compound, symmetry, system, method, remark, result
(100)-oriented FeLaSi surface, "P4/nmm, No. 129", 4.0 Å film, r2SCAN+rVV10, doubtful: it includes the strain energy of another functional's geometry, γ_surf 1.3 J/m²
Ni2CoSi6, "P-3m1, No. 164", "neutral v_Si center (next to 1 Co and 3 Ni), 36-atom cell, from the pure elements", DFT-PBE, doubtful: it includes the strain energy of another functional's geometry, defect formation enthalpy ΔHf 1.5 eV
AgAu, -, "thin (11-20)-oriented layer, about 7 Å thick, with Zn for the outermost Ag", DFT-PBEsol, -, workfunction 4.5 eV
MnPdGe, -, "(10-10) film, about 10 Å thick, with Hf for the outermost Pd", DFT-PBEsol, -, average nearest-neighbour interatomic distance 2.576 Å; thickness between the outermost atoms 9.136 Å; dNN between a substituted site and the rest of the film 2.749 Å